First-principles data

a free pair of neutral sodium and manganese atoms (lowest state found, E(AB) − E(A) − E(B)) was studied in scalar-relativistic PBE0 (remark: not checked against measurements), where its interaction energy at a separation of 1 Å equals 55.51 eV, its interaction energy at a separation of 1.1 Å equals 36.45 eV, its interaction energy at a separation of 1.2 Å equals 24.17 eV, its interaction energy at a separation of 1.3 Å equals 16.34 eV, its interaction energy at a separation of 1.4 Å equals 11.23 eV and its interaction energy at a separation of 1.5 Å equals 7.913 eV.

Within LDA on r2SCAN+rVV10 geometries, a free-standing (011) film of 8 cation layers cut from polar orthorhombic (Pca21) Hf0.5Zr0.5O2 (polar axis c, Hf and Zr in alternate planes, at -3% biaxial strain, with 1 × (OH⁻ added on the positive face and H⁺ added on the negative face) per 35 Å² cell) (remark: not checked against measurements) is found to have a surface energy γ (mean of both faces, relative to the equally strained crystal and free H2O at 0 K) of 1.2 J/m^2, an energy relative to the bulk monoclinic (P21/c) phase without strain and free H2O at 0 K of 414.9 meV per cation and an energy of the corresponding bulk at the same strain with respect to unstrained monoclinic (P21/c) bulk of 75.0 meV per cation.

an isolated pair of neutral B and Ti atoms (lowest electronic state found, head-on collision, by centre-of-mass energy) was studied in scalar-relativistic Hartree-Fock (remark: not checked against measurements), where its distance of closest approach at 3 eV equals 1.521 Å, its distance of closest approach at 10 eV equals 1.188 Å, its distance of closest approach at 30 eV equals 0.934 Å, its distance of closest approach at 100 eV equals 0.706 Å, its distance of closest approach at 300 eV equals 0.4987 Å and its distance of closest approach at 1000 eV equals 0.3071 Å.

Within HSE06, extra H atom at an interstitial site near the amorphous HfO<sub>2</sub>/amorphous In<sub>2</sub>O<sub>3</sub> interface (on the a-In<sub>2</sub>O<sub>3</sub> side, 6.8 Å from interface 2, bonds: 1 O at charge +1, 2 In at charge -1) (remark: one site in one model; one charge is only metastable; its depth differs with its charge; this method missed its lab check) is found to have a thermodynamic transition level ε(+1/-1) relative to the valence band maximum of amorphous In<sub>2</sub>O<sub>3</sub> of 3.86 eV, an E<sub>CBM</sub>(a-In<sub>2</sub>O<sub>3</sub>) − ε(+1/-1) of -1.82 eV, a thermodynamic transition level ε(+1/-1) relative to the valence band maximum of amorphous HfO<sub>2</sub> of 3.97 eV and an E<sub>CBM</sub>(a-HfO<sub>2</sub>) − ε(+1/-1) of 1.59 eV.

Within HSE06, the point defect Cl<sub>C</sub> in 4H-SiC (C_h site, net magnetic moment 1 μB when the charge is 0 and 0 μB when it is -1) is found to have a generalized coordinate change ΔQ, charge states 0/-1 of 1.02 amu^½ Å and a largest single-atom relaxation between charge states 0 and -1 of 0.13 Å.

Tc on Hf's site in monoclinic HfO2 in P21/c (net spin 2 μB at charge -1 and 1 μB at charge -2) was studied in DD-r2SCAN, where its ε(2-/1-) − E<sub>v</sub> equals 5.39 eV and its E<sub>c</sub> − ε(2-/1-) equals 1.19 eV.

Within ωB97M-V//r2SCAN+rVV10, the reaction Ru(CO)3(tmm·H)* + H2 → Ru(CO)2(tmm·H)(H2)* + CO on amorphous Al<sub>2</sub>O<sub>3</sub> substrate (OH density 7.2/nm²) after the Ru(tmm)(CO)<sub>3</sub> precursor chemisorbs on O-H* without ligand loss to give O-Ru(CO)<sub>3</sub>(tmm·H)* (in-plane cell area 1.11 nm²) (remark: not checked against measurements; a higher saddle may lie on the way; a lower path may exist; one patch of a glass that a learned potential made; the ligand could probably leave far faster unaided; the precursor's own reaction is doubtful; the saddle covers only part of the step; the saddle may be that of another motion; the slab has a lower form) is found to have an E<sub>a</sub> from the adsorbed state of 1.26 eV and a transition-state level, with the zero of energy at the separated reactants of 1.13 eV.

The reaction GeCl2(g) → GeCl2* (addition to dangling bonds; the Ge atom bridges the two sites) at two bonded surface atoms (bare Si and bare Si) on Si(110) surface with its remaining dangling bonds terminated by H (in-plane supercell area 1.25 nm²) was studied in HSE06-D3(BJ)//r2SCAN+rVV10 with a CCSD(T) cluster correction (remark: r2SCAN+rVV10 missed its lab check on barriers; a barrierless path may exist; a lower path may exist), where its activation barrier from the adsorbed state equals 0.12 eV, its ΔE‡ measured from the infinitely separated reactants equals -0.72 eV and its barrier for the reverse reaction equals 0.69 eV.

Within r2SCAN+rVV10//rev-vdW-DF2, the reaction CH3NC(CH3)N* + O* → CH3C(N)NCH2* + OH* on Cu(111) (remark: not checked against measurements) is found to have a surface reaction energy ΔE, each adsorbate in its own cell of 0.21 eV.

Within HISS, a Ga dangling bond (backed by two As and one O) near the interface of Al2O3 on cation-terminated In0.5Ga0.5As(001) (0.5 Å into the In0.5Ga0.5As from interface 2, the lower cation-terminated (001) face of In0.5Ga0.5As against Al2O3, total charge 0, reaction: Ga• + HCl → Ga-Cl + H) (remark: one path at one site in one model; the dangling bond's spin starts on another atom; the released atom ends up bonded, not free; the products have a lower arrangement; not checked against measurements) is found to have a final-state energy, E<sub>FS</sub>, with the bare neutral dangling bond and HCl in the gas phase as the energy zero of -1.05 eV.

Within harmonic transition-state theory on RPBE//rev-vdW-DF2, the reaction CH2CHCHCCH2* → CH2CCHCCH2* + H* on Mo(111) is found to have a 200 °C forward rate constant, log10(k/s⁻¹) of 8.5, a 300 °C forward rate constant, log10(k/s⁻¹) of 9.3, a 400 °C forward rate constant, log10(k/s⁻¹) of 9.9, a log10 of the reverse rate coefficient in s⁻¹ per surface site at 300 °C, for unit coverages of the reacting species of 6.0 and a log10 of the reaction probability per gas-surface collision at 300 °C of 0.0.

Within LDA, tetragonal (P42/nmc) ZrO2 with Mn on 9.38% of the cation sites and compensating vacancies on 4.69% of the O sites (stress-free, one quasi-random Zr29Mn3O61 cell) (remark: not checked against measurements; an electronic state is unsure) is found to have a mean electronic dielectric constant of 5.68.